Computed values

With r2SCAN, we obtain for Hf2ZrPdCu2Al3 (#38) a 5d-projected electron count per Hf site in the occupied bands of 3.0, a hafnium 5d band centre (filled states only, Fermi level at zero) of -2.10 eV, a 4d-projected electron count per Zr site in the occupied bands of 3.1, a zirconium 4d band centre (filled states only, Fermi level at zero) of -1.92 eV, a 4d-projected electron count per Pd site in the occupied bands of 9.2 and a palladium 4d band centre (filled states only, Fermi level at zero) of -4.36 eV.